First-principles data

Within PBEsol on HSE06 geometries, H$_{\mathrm{i}}$-S$_{\mathrm{Si}}$ in diamond cubic Si (space group Fd$\bar{3}$m) (charge 0, spin 1/2, about C3v symmetry, nucleus: Si with 4 Si at 2.35 to 2.36 Å, 3.86 Å from the atom with the most spin, mean of 3 alike) (remark: the cell is far too small for this state) is found to have a Voronoi atomic spin population ρ of 0.009 electrons.
Within DD-PBE0 on HSE06 geometries, Si$_{\mathrm{C}}$ in beta-CSi (3C polytype, charge +1, spin 1/2, about Cs symmetry, nucleus: Si with 4 Si at 2.16 to 2.24 Å, part of the defect and with the most spin) is found to have a Voronoi atomic spin population ρ of 0.236 electrons.
V$_{\mathrm{Ga}}$-B$_{\mathrm{Ga}}$ in cubic AsGa (charge -2, spin 1/2, about Cs symmetry, nucleus: Ga with 4 As at 2.44 to 2.50 Å, 2.5 Å from the atom with the most spin, mean of 2 alike) was studied in r2SCAN on HSE06 geometries, where its Voronoi atomic spin population ρ equals 0.011 electrons.
Within PBEsol on HSE06 geometries, Ti$_{\mathrm{Al}}$-Ca$_{\mathrm{Al}}$ in wurtzite AlN (charge +1, spin 1/2, about C1 symmetry, nucleus: Ti with 4 N at 1.85 to 1.93 Å, part of the defect, 4.76 Å from the atom with the most spin) is found to have a Voronoi atomic spin population ρ of 0.000 electrons.
Cu$_{\mathrm{i}}$-Ga$_{\mathrm{Al}}$ in corundum (Al$_2$O$_3$) (charge +2, spin 1/2, about C1 symmetry, nucleus: Cu with 6 O at 1.90 to 2.04 Å and 2 Al at 2.24 to 2.25 Å, part of the defect and with the most spin) was studied in HSE06 hybrid DFT, where its Voronoi atomic spin population ρ equals 0.705 electrons, its spin-up minus spin-down s occupation in the atom's PAW sphere equals 0.006 electrons, its spin-up minus spin-down p occupation in the atom's PAW sphere equals -0.004 electrons and its d contribution to the site's PAW-sphere spin magnetisation equals 0.710 electrons.
Within DD-PBE0 on HSE06 geometries, Ag on Si's site in zinc-blende SiGe (space group F-43m) (an ordered alloy, charge +1, spin 1, about Cs symmetry, nucleus: Si with 4 Ge at 2.38 to 2.40 Å, 6.21 Å from the atom with the most spin, mean of 2 alike) is found to have a Voronoi atomic spin population ρ of 0.037 electrons.
Within HSE06 hybrid DFT, Nb$_{\mathrm{Zr}}$ in m-O$_2$Zr (charge -1, spin 1, about C1 symmetry, nucleus: Nb with 7 O at 2.11 to 2.28 Å, part of the defect and with the most spin) is found to have a Voronoi atomic spin population ρ of 1.469 electrons, a spin-up minus spin-down s occupation in the atom's PAW sphere of 0.009 electrons, a spin-up minus spin-down p occupation in the atom's PAW sphere of 0.013 electrons and a d contribution to the site's PAW-sphere spin magnetisation of 1.402 electrons.
Zr$_{\mathrm{Hf}}$-Ta$_{\mathrm{Hf}}$ in HfO$_2$ (space group Pca2$_1$) (charge 0, spin 1/2, about C1 symmetry, nucleus: Hf with 7 O at 2.04 to 2.26 Å, 3.38 Å from the atom with the most spin) was studied in r2SCAN on HSE06 geometries (remark: the electron may be partly the host's own), where its Voronoi atomic spin population ρ equals 0.008 electrons.
V$_{\mathrm{N}}$-C$_{\mathrm{N}}$ in c-BN (charge +1, spin 1/2, about Cs symmetry, nucleus: C with 4 B at 1.49 to 1.62 Å, part of the defect, 4.1 Å from the atom with the most spin) was studied in r2SCAN on HSE06 geometries, where its Voronoi atomic spin population ρ equals 0.033 electrons.
Within PBEsol on HSE06 geometries, F$_{\mathrm{N}}$-Al$_{\mathrm{Ga}}$ in wurtzite GaN (space group P6$_3$mc) (charge +1, spin 1/2, about Cs symmetry, nucleus: F with 1 Al at 1.81 Å, part of the defect, 2.66 Å from the atom with the most spin) (remark: this charge is never the stable one) is found to have a Voronoi atomic spin population ρ of 0.124 electrons.
Rh on Hf's site in HfZrO4 (space group Pc) (polar orthorhombic phase, Hf and Zr in alternate (001) planes, charge 0, spin 1/2, about C1 symmetry, nucleus: Rh with 6 O at 1.94 to 2.09 Å, part of the defect and with the most spin) was studied in r2SCAN on HSE06 geometries, where its Voronoi atomic spin population ρ equals 0.667 electrons.
Cd on In's site next to Cd on In's site in zinc-blende InP (space group F-43m) (charge -1, spin 1/2, about C2v symmetry, nucleus: P with 2 In at 2.52 Å and 2 Cd at 2.60 Å, with the most spin) was studied in PBEsol on HSE06 geometries (remark: probably depends on the cell's size), where its Voronoi atomic spin population ρ equals 0.178 electrons.
Zr$_{\mathrm{Si}}$-C$_{\mathrm{Si}}$ in α-quartz O$_2$Si (space group P3$_2$21) (charge +1, spin 1/2, about C1 symmetry, nucleus: Si with 4 O at 1.60 to 1.63 Å, 3.4 Å from the atom with the most spin) was studied in HSE06 hybrid DFT, where its Voronoi atomic spin population ρ equals 0.000 electrons.
Within HSE06 hybrid DFT, Mg$_{\mathrm{Si}}$-B$_{\mathrm{Si}}$ in beta-N$_4$Si$_3$ (space group P6$_3$/m) (charge 0, spin 1/2, about C1 symmetry, nucleus: Si with 4 N at 1.63 to 2.03 Å, 2.74 Å from the atom with the most spin) is found to have a Voronoi atomic spin population ρ of 0.022 electrons, a spin-up minus spin-down s occupation in the atom's PAW sphere of 0.002 electrons, a spin-up minus spin-down p occupation in the atom's PAW sphere of 0.012 electrons and a d contribution to the site's PAW-sphere spin magnetisation of 0.001 electrons.
Within HSE06 hybrid DFT, H$_{\mathrm{i}}$-V$_{\mathrm{O}}$ in zircon-type O$_4$SiZr (charge 0, spin 1/2, about Cs symmetry, nucleus: Si with 1 H at 1.47 Å and 3 O at 1.61 to 1.62 Å, 3.2 Å from the atom with the most spin) (remark: this charge is never the stable one) is found to have a Voronoi atomic spin population ρ of 0.039 electrons, a spin-up minus spin-down s occupation in the atom's PAW sphere of 0.024 electrons, a spin-up minus spin-down p occupation in the atom's PAW sphere of 0.015 electrons and a d contribution to the site's PAW-sphere spin magnetisation of 0.008 electrons.
Ti$_{\mathrm{Mg}}$-F$_{\mathrm{O}}$ in rock-salt MgO (charge 0, spin 3/2, about Cs symmetry, nucleus: Ti with 5 O at 2.22 to 2.23 Å and 1 F at 2.28 Å, part of the defect and with the most spin) was studied in PBEsol on HSE06 geometries, where its Voronoi atomic spin population ρ equals 1.978 electrons.
Hg on Sn's site in rutile SnO2 (space group P42/mnm) (charge +1, spin 1/2, about C2h symmetry, nucleus: Sn with 6 O at 2.05 to 2.11 Å, 3.65 Å from the atom with the most spin, mean of 4 alike) was studied in r2SCAN on HSE06 geometries, where its Voronoi atomic spin population ρ equals 0.000 electrons.
C on N's site next to C on N's site in Si2N2O (space group Cmc21) (charge 0, spin 1, about C1 symmetry, nucleus: Si with 1 O at 1.63 Å, 2 N at 1.72 to 1.73 Å and 1 C at 1.81 Å, 1.81 Å from the atom with the most spin) was studied in HSE06 hybrid DFT, where its Voronoi atomic spin population ρ equals 0.018 electrons, its spin-up minus spin-down s occupation in the atom's PAW sphere equals -0.004 electrons, its spin-up minus spin-down p occupation in the atom's PAW sphere equals -0.005 electrons and its d contribution to the site's PAW-sphere spin magnetisation equals 0.009 electrons.
Within PBEsol on HSE06 geometries, V$_{\mathrm{Ga}}$-Te$_{\mathrm{P}}$ in zinc-blende GaP (charge +1, spin 3/2, about C3v symmetry, nucleus: P with 4 Ga at 2.36 Å, 3.79 Å from the atom with the most spin, mean of 6 alike) (remark: the ground state is unsure; not a gapped ground state in this method) is found to have a Voronoi atomic spin population ρ of 0.049 electrons.
Bi on Y's site in cubic Y2O3 (space group Ia-3) (charge -3, spin 1/2, on the Y site with 6 O at a mean 2.28 Å, about C1 symmetry, nucleus: Bi with 2 O at 2.36 to 2.41 Å, part of the defect and with the most spin) was studied in PBEsol on HSE06 geometries (remark: this charge is never the stable one), where its Voronoi atomic spin population ρ equals 0.438 electrons.
Within HSE06 hybrid DFT, Re$_{\mathrm{Ti}}$ in rutile O$_2$Ti (charge 0, spin 3/2, about D2h symmetry, nucleus: Ti with 6 O at 1.93 to 1.99 Å, 3.58 Å from the atom with the most spin, mean of 4 alike) is found to have a Voronoi atomic spin population ρ of 0.025 electrons, a spin-up minus spin-down s occupation in the atom's PAW sphere of 0.001 electrons, a spin-up minus spin-down p occupation in the atom's PAW sphere of 0.001 electrons and a d contribution to the site's PAW-sphere spin magnetisation of 0.025 electrons.
Mn$_{\mathrm{La}}$ in hexagonal La$_2$O$_3$ (charge 0, spin 2, about C1 symmetry, nucleus: La with 7 O at 2.35 to 2.73 Å, 3.38 Å from the atom with the most spin, mean of 2 alike) was studied in DD-PBE0 on HSE06 geometries, where its Voronoi atomic spin population ρ equals 0.002 electrons.
Within r2SCAN on HSE06 geometries, Cr$_{\mathrm{Ge}}$ in rutile GeO$_2$ (space group P4$_2$/mnm) (charge -1, spin 3/2, about D2h symmetry, nucleus: Cr with 6 O at 1.94 to 1.97 Å, part of the defect and with the most spin) is found to have a Voronoi atomic spin population ρ of 2.765 electrons.